We ran optB88-vdW//rev-vdW-DF2 on the reaction SiCl2OCH(CH2N(CH3)2)(CH3)* → dmap* + SiCl2* on Ni-terminated δ-Ni2Si(100) (axes b < a < c) (dmap: 1-dimethylamino-2-propoxide) (remark: the same calculation in rev-vdW-DF2 missed its lab check; the barrier may be too low, as DFT didn't follow the whole path) and found that its activation barrier from the adsorbed reactant is 1.16 eV. When Au on Ta's site in TaSi2 [P6222] (rich limits set by the pure elements or spontaneous vacancies, ignoring other compounds) is calculated with PBEsol on r²SCAN geometries (remark: not checked against measurements), the solution energy (Ta-rich, Au from bulk Au) is 3.57 eV and the solution energy (Si-rich, Au from bulk Au) is 1.82 eV. We ran ωB97X-D3(BJ) on the gas-phase abstraction pathway from AlH(CH3)2 + NH2 to Al(CH3)2 + NH3 and found that its Hirshfeld charge on the Al in the first product is 0.37 e, its N-H distance (new bond in the second product) is 1.01 Å, its N-H Mayer bond order (new bond in the second product) is 1.00 and its Hirshfeld charge on the N in the second product is -0.33 e. We ran r²SCAN+rVV10 on a gain peak (mostly the symmetric N-H stretch of weakly hydrogen-bonded NH2 bonded to Si) in the infrared difference spectrum (after less before, reacting groups only, field normal to the surface, 20 cm-1 line width) of the step N-H* + SiMe2(NMe2)2 → N-SiMe2(NMe2)* + HNMe2 on β-Si3N4(0001) with 6.0 NH2 and 6.0 NH per nm² (1.5 nm² cell) (remark: such values missed their lab check in r2SCAN+rVV10; the product may have lower forms) and found that its harmonic wavenumber is 3463 cm-1. When gaseous GaH3(C2H4) (name: (ethylene)trihydridogallium) is calculated with ωB97M-V without VV10//ωB97X-D3(BJ) (remark: not checked against measurements), the mean static electronic polarizability is 9.12 Å³. When the reaction [C6H5S]* + RuO4 → [C6H5S]ORuO3* at a full inhibitor layer of benzenethiol (bound by PhSH → C6H5S* + ½ H2; 5.4 per nm²), less one molecule per cell, on clean copper (111) surface (surface cell area 1.48 nm², p = 10 Pa) is calculated with transition-state theory on optB88-vdW//r²SCAN+rVV10 (remark: not checked against measurements; from a constrained structure, not a true saddle; the adsorbed precursor is ionized, so this holds only at about one per cell; the rate leaves out the wait in a deeper state, so may be far too fast; the top may be a constrained point on the way into the layer; with estimated vibrations), the log10 of the net rate per site in s⁻¹, ignoring competing reactions (150 °C) is -1.3, the log10 of the net rate per site in s⁻¹, ignoring competing reactions (250 °C) is -0.9 and the log10 of the net rate per site in s⁻¹, ignoring competing reactions (350 °C) is -0.8. When a full inhibitor layer of N,N-dimethylaniline (bound by PhNMe2 → C8H10N* + ½ H2) on clean TiN (100) facet (2.2 molecules per nm² in a 1.78 nm² surface cell) is calculated with r²SCAN+rVV10 (remark: its electronic state is in doubt), the work function is 2.99 eV. We ran transition-state theory on r²SCAN+rVV10 (no better than guessing on published processes) on the initial uptake of MoOF4 with no inhibitor on bare Mo(110) versus amorphous Si3N4 with 4.3 NH2 and 4.3 NH per nm² (precursor at 10 Pa) (remark: this method missed its lab check on sticking probabilities; first steps on ideal surfaces, not a film's selectivity; one patch of a glass that a learned potential made; the slab has a lower form; this approach missed its lab check on selectivity; uptake on Mo(110) may be too high) and found that its log10 of the uptake rate on Mo(110) over that on Si3N4 (250 °C) is 0.0, its log10 of the uptake rate on Mo(110) over that on Si3N4 (400 °C) is 0.0 and its log10 of the uptake rate on Mo(110) over that on Si3N4 (550 °C) is 0.1. We ran RPBE on rescaled PBEsol geometries on the O adatom on the (111) surface of Pt [No. 225] (oxygen coverage of one atom per 8.3 Å of step, on unreconstructed vicinal (332) with terraces of width 12.8 Å and close-packed B steps exposing triangular microfacets) (remark: not checked against measurements) and found that its binding energy to the step (from its best terrace site to its best step site, positive if it gathers at steps) is 0.25 eV, its change in the step energy per length (on moving the O from the terrace to the step) is -30 meV/Å, its log10 of the ratio of its best step site's occupancy to its best terrace site's (dilute Boltzmann estimate at 25 °C) is 4.3, its log10 of the ratio of its best step site's occupancy to its best terrace site's (dilute Boltzmann estimate at 200 °C) is 2.7 and its log10 of the ratio of its best step site's occupancy to its best terrace site's (dilute Boltzmann estimate at 400 °C) is 1.9. When the O atom (of those within 4 Å) whose 1s level changes most at an O vacancy (charge +2) in In-Ga-Zn oxide (amorphous, 4:2:3 metal atomic ratio) is calculated with LAK with a full core hole on r²SCAN geometries (remark: such values missed their lab check; a learned potential made the glass; some sites aren't minima in HSE06; some sites include a lasting rearrangement of the glass), the centroid of the O K-edge absorption (over 528 to 548 eV, with 1 eV broadening, calibrated to ZnO's measured peak, highest of 16 sites) is 538.98 eV, the scatter (1σ) of the centroid of the O K-edge absorption (over 16 sites) is 0.32 eV, the shift of the onset of the O K-edge absorption (relative to the same atom without the defect, mean over 16 sites) is -0.12 eV, the shift of the onset of the O K-edge absorption (relative to the same atom without the defect, lowest of 16 sites) is -1.04 eV, the shift of the onset of the O K-edge absorption (relative to the same atom without the defect, highest of 16 sites) is 0.74 eV and the scatter (1σ) of the shift of the onset of the O K-edge absorption (over 16 sites) is 0.47 eV. When As on O's site in WO3 [P21/c] (on the 4e site with 2 W neighbours at a mean 1.91 Å, in the growth that favours it most, with chemical potentials relative to the elements of 0 eV for As and -2.3 eV for O) is calculated with r²SCAN with HSE06 band edges (remark: a lower state may be missing; an unsure finite-size correction; not checked against measurements), the formation energy with Fermi level at valence band top (charge +5) is -10.95 eV. We ran LAK ΔSCF on r²SCAN geometries on a Ga atom (neighbours O at 1.84, 1.85 and 1.88 Å; H at 1.54 Å; nearest metal Ga at 3.02 Å; 1.54 Å from the defect) at interstitial H (charge -1; as H on metal; nearest metals Ga at 1.5 Å, Zn at 2.5 Å, In at 2.5 Å, Ga at 3.0 Å and Zn at 3.4 Å) in amorphous In-Ga-Zn oxide (In:Ga:Zn = 1:3:2) (remark: not checked against measurements; a learned potential made the glass; usually not the lowest form at this charge; without the cell's charged background, about 0.2 eV higher per unit of positive charge) and found that its core-level Ga 2p binding-energy shift (relative to its element's mean in the defect-free film) is -0.74 eV. We ran r²SCAN+rVV10 with PBEsol's Born charges and ε∞ on a (001) superlattice of rutile TiO2 and GeO2 (3 and 3 cation planes in turn, stress-free, space group Amm2, the ideal rutile cell's axes a ≤ b, single domain at 0 K and fixed strain) (remark: this method missed its lab check; the cell is polar, so this may be a frozen ferroelectric's response; undoped rutile TiO2 comes out much too soft) and found that its lowest principal static permittivity is 25.4, its middle principal static permittivity is 47.1 and its highest principal static permittivity is 51.1. When Ge_Hf in HfZrO4 [No. 7] (chemically ordered alloy, most stable configuration at every charge state) is calculated with HSE06 (remark: the supercell may bias an open shell's anisotropy; not checked against measurements), the change in formation energy at a hydrostatic volume change of -1.5% (charge +1, Fermi level at the valence band top) is -3 meV, the change in formation energy at a hydrostatic volume change of +1.5% (charge +1, Fermi level at the valence band top) is -19 meV, the change in formation energy at -2% biaxial strain in the (001) plane (charge +1, Fermi level at the valence band top) is -62 meV, the change in formation energy at +2% biaxial strain in the (001) plane (charge +1, Fermi level at the valence band top) is -106 meV, the change in formation energy at -1% strain under uniaxial stress along [100] (charge +1, Fermi level at the valence band top) is 37 meV and the change in formation energy at +1% strain under uniaxial stress along [100] (charge +1, Fermi level at the valence band top) is -57 meV. When LaMgRh [No. 62] (relaxed using the r2SCAN functional, b the shortest axis and c the longest) is calculated with HSE06 + Boltzmann transport with a constant mean free path (remark: the same calculation in r2SCAN missed its lab check; so anisotropic that a polycrystal's value can lie far from the mean), the ordinary weak-field Hall coefficient at 295 K (negative if electron-like) (field along a) is -7.57 ×10⁻¹⁰ m³/C, the ordinary weak-field Hall coefficient at 295 K (negative if electron-like) (field along b) is -6.26 ×10⁻¹⁰ m³/C, the ordinary weak-field Hall coefficient at 295 K (negative if electron-like) (field along c) is -0.554 ×10⁻¹⁰ m³/C and the ordinary weak-field Hall coefficient at 295 K (negative if electron-like) (averaged over directions) is -4.79 ×10⁻¹⁰ m³/C. When a C atom (in C2H5; bonded to 3 H and C, and to Ru of the surface) of reacted ZnEt2 (split into C2H5Zn (on Ru) and C2H5 (on Ru)) on bare RuAl(110) (coverage 1.00 per nm²) is calculated with r²SCAN ΔSCF on r²SCAN+rVV10 geometries (remark: its lab check passed, but had no case like this; other products may be lower), the core-level C 1s binding energy (from the Fermi level, calibrated to one measured line) is 285.12 eV. When the (In_Si + O_i) complex in Si (charge 0, spin 1/2, about Cs symmetry, nucleus: Si with 4 Si at 2.35 to 2.36 Å, 7.47 Å from the atom with the most spin) is calculated with DD-PBE0 on HSE06 geometries, the net spin on the atom (in its Voronoi cell) is 0.031 electrons. When Si on In's site in zinc-blende InAs [F-43m] (charge +1, no free-carrier scattering) is calculated with HSE06 (partly with r²SCAN force constants) + T-matrix and Boltzmann transport (remark: the same calculation in r2SCAN missed its lab check on dopants that give free carriers; the defect's scattering is probably a little low), the lattice thermal conductivity at 300 K (1e17 defects/cm³) is 27.2 W/(m K), the lattice thermal conductivity at 300 K (1e18 defects/cm³) is 27.1 W/(m K), the lattice thermal conductivity at 300 K (1e19 defects/cm³) is 25.9 W/(m K), the lattice thermal conductivity at 300 K (1e20 defects/cm³) is 19.4 W/(m K) and the lattice thermal conductivity at 300 K (1e21 defects/cm³) is 9.09 W/(m K). We ran transition-state theory on rev-vdW-DF2//r²SCAN+rVV10 on the reaction GaMe3 → GaMe2* + Me* (GaMe3 = trimethylgallium) at a full inhibitor layer of butanethiol (bound by BuSH → C4H9S* + ½ H2; 5.9 per nm²) on clean molybdenum (110) surface (surface cell area 1.54 nm², p = 10 Pa) (remark: not checked against measurements; a higher saddle may lie on the way; from a constrained structure, not a true saddle; the inhibitors move aside, over an unknown barrier; the product can fall back, so it assumes a further step that takes 1 s; the top may be a constrained point on the way into the layer; with estimated vibrations) and found that its log10 of the net rate per site in s⁻¹, ignoring competing reactions (150 °C) is -30.7, its log10 of the net rate per site in s⁻¹, ignoring competing reactions (250 °C) is -27.6 and its log10 of the net rate per site in s⁻¹, ignoring competing reactions (350 °C) is -25.5. When the asymmetric 52.2° grain boundary (3 -4 0)/(2 -11 10) (Σ75) in CsCl-type NiAl is calculated with r2SCAN (remark: may depend on the cell's size), the radius of the largest interstitial hole, to the nearest nucleus is 2.07 Å. We ran LAK on r²SCAN geometries on an O atom (bonded to 3 In; 3.19 Å from the defect) at an O vacancy holding one H (charge +1; as H on metal; the missing O was bonded to 1 In, 1 Ga and 1 Zn; nearest metals Zn at 1.9 Å, In at 2.2 Å, Zn at 2.7 Å, Ga at 2.9 Å and In at 3.2 Å) in underdense amorphous InGaZnO4 of density 5.24 g/cm³ (remark: such values missed their lab check; a learned potential made the glass) and found that its quadrupole coupling C_Q of ¹⁷O is -4.41 MHz. We ran HSE06 on Ge_N in AlN (M_tot = 0 μ_B at q = +5, M_tot = 1 μ_B at q = +4) (remark: one charge is never the lowest (negative U); an unsure charge correction) and found that its mass-weighted displacement ΔQ between the charge states (+5/+4) is 8.53 amu^½ Å and its largest displacement of an atom between the charge states (+5/+4) is 0.83 Å. When a surface O atom (bonded to 2 Hf, and to Hf of the adsorbate; 0.1 Å below the adsorbate-free surface's top heavy atom; O-Hf 2.05 to 2.15 Å, O-adsorbate Hf 2.03 Å; one of 2 alike) beside the adsorbed product of the step O-H* + O-Hf(NEtMe)3* → (O)2Hf(NEtMe)2* + HNEtMe (earlier: Hf(NEtMe)4 binds at O-H and loses NEtMe as HNEtMe) on (001)-oriented monoclinic HfO2 after surface hydroxylation (7.6 × 10¹⁴ OH/cm² in bridging sites) (adsorbed at a surface density of 0.95 × 10¹⁴ per cm²) is calculated with r²SCAN on r²SCAN+rVV10 geometries (remark: the product may have lower forms), the Bader charge of O (ground state) is -1.27 e and the Bader charge of O (with the core hole, counting its charge) is -0.78 e. We ran r²SCAN on r²SCAN+rVV10 geometries on intact adsorbed SOCl2 on adsorbate-free Rh(111) (adsorbed at a surface density of 1.01 × 10¹⁴ per cm²) (remark: at best metastable, as a reacted form is lower) and found that its work function with the adsorbate is 5.48 eV.